Within r²SCAN+rVV10, CsPd2Br5 (space group #15) is found to have a magnetization M of 0.00 μB/atom. manganese chromate (space group #63) was studied in r²SCAN, where its magnetization M equals 0.00 μB/atom. Experiment gives Mn0.5Cr0.5O2 (alloy, orthorhombically distorted rutile, CaCl2 type, Pnnm) a saturation moment per atom of 0.107 μB. KAu3Te2 (space group #164) was studied in r²SCAN+rVV10, where its magnetization M equals 0.00 μB/atom. Mo2NiOsP2 (space group #189) was studied in r²SCAN, where its magnetization M equals 0.00 μB/atom.